## TaPt5Al (space group P4/mmm, no. 123), V_{Pt}⁰
r2SCAN with the RPA's correction results
energy of a vacancy of Pt with the RPA's correction: 1.92 eV